{"compound": "Sc4AsSe4", "space_group": "I4/m, #87", "method": "PET-OMAD-S (machine-learned potential)", "ΔEf [eV per atom]": -1.6}
{"compound": "Sn2Ti6O", "space_group": "P-3m1, #164", "method": "SOGGA", "remark": "doubtful: it includes the strain energy of another functional's geometry", "ΔEf [eV per atom]": -1.0}
{"compound": "Al2VHf3C2", "space_group": "P3m1, #156", "method": "HSE06", "remark": "doubtful: it includes the strain energy of another functional's geometry", "ΔEf [eV per atom]": -0.7}
{"compound": "BiLa4Sb2Te", "space_group": "P-1, #2", "method": "PBEsol", "ΔEf [eV per atom]": -1.3}
{"compound": "Au3Ag5", "space_group": "I-4m2", "method": "SevenNet-0 (machine-learned potential)", "ΔEf [eV per atom]": -0.1}
{"compound": "Fe7Mn", "space_group": "I4/mmm, #139", "method": "MACE-MPA-0 (machine-learned potential)", "ΔEf [eV per atom]": 0.0}
{"compound": "LuPd4", "space_group": "I4/m", "method": "r2SCAN", "ΔEf [eV per atom]": -0.7}
{"compound": "AuBi", "space_group": "Fddd", "method": "HSE06", "remark": "doubtful: it includes the strain energy of another functional's geometry", "ΔEf [eV per atom]": 0.0}
{"compound": "CuNi5Sb2", "space_group": "I4/mmm", "method": "PBEsol", "ΔEf [eV per atom]": -0.1}
{"compound": "InGaAl6As6BiSb", "space_group": "Cm, #8", "method": "OFR2", "remark": "doubtful: it includes the strain energy of another functional's geometry", "ΔEf [eV per atom]": -0.3}
{"compound": "Zn2MgSrF8", "space_group": "Cmmm, #65", "method": "WC", "remark": "doubtful: it includes the strain energy of another functional's geometry", "ΔEf [eV per atom]": -3.0}
{"compound": "CrSrBaO4", "space_group": "P2_1/m, #11", "method": "PBEsol", "ΔEf [eV per atom]": -2.5}